H(ads) on Al3Ta(110) (Al termination, Ta precoverage 17.9 nm⁻²), lateral cell area: 1.4 nm² by optB88-vdW//rev-vdW-DF2 (remark: the same calculation in rev-vdW-DF2 missed its lab check on clean surfaces) => formation energy (against H2(g)) -1.11 eV, change in adsorption energy from the clean surface (positive if weaker) -1.16 eV
substitutional germanium on the silicon site in the vicinity of the polar-face 4H-SiC/SiO2 interface, 1.1 Å into the amorphous SiO2 from interface 2, the C face, (000-1), of 4H-SiC against SiO2, at a site bonded to 1 C + 3 O, Fermi level at the VBM of 4H-SiC, against Ge and Si by r2SCAN (remark: one site in one model; not checked against measurements) => formation energy (charge 0) 3.46 eV
H_i near the a-Al2O3/bixbyite In2O3(001) interface, 1.3 Å into the bixbyite In2O3 from interface 2, bonded to 1 O at charge +1, bonded to 1 In at charge -1, Fermi level at the VBM of bixbyite In2O3, against H2 molecules by r2SCAN (remark: one site in one model; its depth differs with its charge; not checked against measurements) => formation energy (charge -1) 4.22 eV
Si vacancy near the interface of Hf0.5Zr0.5O2/SiO2 on Si (001), 1.7 Å deep on the Si side of interface 1, upper Si(001)/SiO2, 4-fold Si-bonded site, Fermi level at the valence-band maximum of Si, relative to Si by HSE06 (remark: one site in one model; includes a wider rearrangement of the stack; not checked against measurements) => formation energy (charge 0) 2.99 eV, formation energy (charge -1) 4.33 eV
adsorbed CN on Al-terminated Ni2Al3(10-11) by RPBE//rev-vdW-DF2 (remark: the same calculation in rev-vdW-DF2 missed its lab check) => formation energy (against CH4(g), NH3(g) and H2(g)) 2.33 eV
V_OH defect (one H inside an O vacancy) in a-In-Hf-Zn-O with In:Hf:Zn = 3:1:2, averaged over sites, EF = CBM, ½O2 and ½H2 references by DD-PBE0 (remark: a learned potential made the glass; not checked against measurements) => formation energy (charge +1) 3.83 eV
fluorine incorporated in place of oxygen in an amorphous oxide of In, Ga and Zn in the atomic ratio 1:3:6, O site, original bond lengths 1.83 Å (Ga) and 1.94, 1.94, 2.40 Å (Zn), Fermi energy at the CBM, relative to ½F2 and ½O2 by HISS (remark: a learned potential made the glass; not checked against measurements; one site in one model) => formation energy (charge +1) -0.17 eV
H(ads) on tetragonal WSi2(112) with Si termination and 18.5 W(ads) per nm² already present, lateral cell area: 1.24 nm² by optB88-vdW//rev-vdW-DF2 (remark: the same calculation in rev-vdW-DF2 missed its lab check on clean surfaces; the layer is metastable) => formation energy (against H2(g)) -1.00 eV, change in adsorption energy from the clean surface (positive if weaker) -0.42 eV
C2H5 adsorbed on Ir(111) precovered with 1.9 (EtCp) per nm², 1.61 nm² cell by RPBE//rev-vdW-DF2 (remark: the same calculation in rev-vdW-DF2 missed its lab check on clean surfaces) => formation energy (against CH4(g) and H2(g)) 1.53 eV
Ga vacancy near the interface between Al2O3 and In0.5Ga0.5As(110), 1.0 Å into the In0.5Ga0.5As from interface 1, the upper (110) face of In0.5Ga0.5As against Al2O3, at a site bonded to 3 As + 1 O, Fermi level at the VBM of In0.5Ga0.5As, against α-Ga by r2SCAN (remark: one site in one model; includes a wider rearrangement of the stack; not converged with the cell's size; not checked against measurements) => formation energy (charge -1) 1.96 eV
atomic H adsorbed on Al-terminated θ-CuAl2(001) precovered with 19.2 H per nm², lateral cell area: 1.46 nm² by r2SCAN+rVV10//rev-vdW-DF2 (remark: the same calculation in rev-vdW-DF2 missed its lab check on clean surfaces) => formation energy (against H2(g)) -0.11 eV, change in adsorption energy from the clean surface (positive if weaker) -0.04 eV
an O vacancy near the interface of HfO2/SiO2 on Si(001) (model 2), 1.6 Å into the amorphous SiO2 from interface 3, the second interface of SiO2 with HfO2, at a site bonded to 1 Hf + 2 Si, Fermi level at the VBM of Si, against O2 molecules by HSE06 (remark: one site in one model; the defect moves or rebonds away from this site; not converged with the cell's size; not checked against measurements) => formation energy (charge +2) 6.24 eV
interstitial H atom near the interface of a GeO2 layer on Ge(001), interface 2, depth 1.9 Å (a-GeO2), coordinated by 1 O at charge +1 and by 1 Ge at charge -1, EF = Ge VBM, H2 reference molecules by HSE06 (remark: one site in one model; not checked against measurements) => formation energy (charge +1) -0.39 eV
TiO(CH3CH(CH3)O)3 adsorbed on the (100) surface of TiN terminated by both N and Ti by rev-vdW-DF2 (remark: this method missed its lab check) => formation energy (against Ti(s), CH4(g), H2O(g) and H2(g)) -1.75 eV
near-interface O vacancy in HfO2/Ge(001), 0.2 Å into the amorphous HfO2 from interface 2, the lower (001) face of Ge against HfO2, at a site bonded to 2 Ge + 1 Hf, Fermi level at the VBM of Ge, against O2 molecules by r2SCAN (remark: one site in one model; includes a wider rearrangement of the stack; a lower structure may be missing; not checked against measurements) => formation energy (charge +2) 3.79 eV
Zr(MeCp)2(CH3) adsorbed on Si-terminated ZrSi2(021) (axes c < a < b) by optB88-vdW//rev-vdW-DF2 (remark: the same calculation in rev-vdW-DF2 missed its lab check) => formation energy (against Zr(s), CH4(g) and H2(g)) 9.54 eV
O interstitial near where Al2O3 meets the (0001) face of GaN, 0.1 Å into the amorphous Al2O3 from interface 2, the N face, (000-1), of GaN against Al2O3, bonded to 3 Al at charge 0, bonded to 3 Al at charge -2, Fermi level at the VBM of GaN, against O2 molecules by r2SCAN (remark: one site in one model; the defect moves or rebonds away from this site; not checked against measurements) => formation energy (charge 0) 0.51 eV
SiH3 adsorbed on Ru/Si-terminated CsCl-type RuSi(110) precovered with 8.2 Si per nm², 0.97 nm² cell by optB88-vdW//rev-vdW-DF2 (remark: the same calculation in rev-vdW-DF2 missed its lab check on clean surfaces; a pose with a barely broken bond is lower; an adsorbed state may be short-lived) => formation energy (against SiH4(g) and H2(g)) -0.72 eV, change in adsorption energy from the clean surface (positive if weaker) 0.48 eV
Ni(Me-amd) adsorbed on Si-terminated NiSi2(111) precovered with 5.2 Cl per nm², 1.15 nm² cell, Me-amd: N,N'-dimethylacetamidinate by rev-vdW-DF2 (remark: this method missed its lab check on clean surfaces) => formation energy (against Ni(s), CH4(g), NH3(g) and H2(g)) 2.20 eV, change in adsorption energy from the clean surface (positive if weaker) -0.16 eV
oxygen interstitial in a-In2O3, at a site where it rests at charge 0 as a peroxide ion, with O bonded to In at 2.20 Å, In at 2.49 Å, In at 2.58 Å, In at 2.65 Å, and O bonded to In at 2.21 Å, In at 2.27 Å, In at 2.31 Å, Fermi level at the conduction band minimum, against ½O2 by HSE06 (relaxed in HSE06) (remark: a learned potential made the glass; not checked against measurements, and a related check on crystals missed; one site in one model; a lower form of another sort isn't counted) => formation energy (charge -1) 0.93 eV
interstitial O atom near the interface of a Si2N2O layer on Si(001), interface 2, 1.8 Å into the Si, coordinated by 2 Si in charge state 0 and 2 Si in charge state -2, Fermi level at the valence-band maximum of Si, relative to the O2 molecule by HSE06 (remark: one site in one model; not checked against measurements) => formation energy (charge 0) -3.65 eV, formation energy (charge -1) 0.06 eV, formation energy (charge -2) 0.72 eV
adsorbed SiHBr2 on W(110) by RPBE//rev-vdW-DF2 (remark: the same calculation in rev-vdW-DF2 missed its lab check; some starts fell apart, so it may be short-lived) => formation energy (against HBr(g), SiH4(g) and H2(g)) -2.99 eV
chlorine interstitial in melt-quenched amorphous InGaZnO4 (3 K/ps), at a site where it rests at charge -1 as a chloride ion, with Cl bonded to Ga at 2.43 Å, In at 2.60 Å, Zn at 2.71 Å, Fermi level at the conduction band minimum, against ½Cl2 by DD-PBE0 (remark: a learned potential made the glass; not checked against measurements; one site in one model; includes a lasting rearrangement of the glass) => formation energy (charge -1) -1.23 eV
adsorbed atomic H on Al/Sc-terminated, (111)-oriented Al3Sc predosed with I to a coverage of 6.0 × 10¹⁴ atoms/cm², lateral cell area: 1.16 nm² by rev-vdW-DF2 (remark: this method missed its lab check on clean surfaces) => formation energy (against H2(g)) -0.30 eV, change in adsorption energy from the clean surface (positive if weaker) 0.13 eV